- Zr2ScMgC (P4/mmm): DFT-LDA density of states within about 0.4 eV of the Fermi level 0.728 states/eV per atom
- ordered In0.25Al0.75Sb0.75As0.25 (P1): HSE06 hybrid DFT density 4.558 g/cm³, mean distance to the nearest neighbour 2.585 Å, lattice constant a 7.519 Å, lattice constant b 8.685 Å, lattice constant c 8.685 Å, mean distance from Sb to its 4 nearest neighbours 2.695 Å
- MgSeO4 (I-4), (100) surface, 5.4 Å film: r2SCAN meta-GGA surface energy 0.43 J/m²
- PbSnSi4Ge6 (C2): DFT (PBEsol) volume 23.8 Å³ per atom
- Sc6BiO12 (R-3): r2SCAN meta-GGA density of states within about 0.4 eV of the Fermi level 0.568 states/eV per atom
- ordered Ir2Te1.25S1.75 (P1): DFT (PBEsol) energy of mixing from Ir2S3 and Ir2Te3 in the Pbcn structure 200.4 meV/atom
- GaZn7Ag4Mg4 (C2/m), near configuration: r2SCAN meta-GGA density of states within about 0.4 eV of the Fermi level 0.277 states/eV per atom
- double perovskite Ba2NiMoO6 (Fm-3m): HSE06 hybrid DFT computed band gap 3.16 eV